Simulation summary

PBEsol ΔSCF on r2SCAN+rVV10 geometries gives a surface Hf atom (bonded to 6 O, and to N of the adsorbate; 3.2 Å below the adsorbate-free surface's top heavy atom) beside intact adsorbed SiH3(NMe2) on amorphous HfO2 with 6.7 OH per nm² (coverage 0.84 per nm²) (remark: its lab check passed, but had no case like this; one small patch, and a learned potential made the glass; less sure for a transition metal in a compound) a Hf 4f7/2 relative binding energy (substrate line set to zero) of 0.21 eV.